DFT results

crystal; space group; theory; maximum site-projected spin moment [μB]
CaEuTi2O6; I-42m, #121; AM05+U; 6.695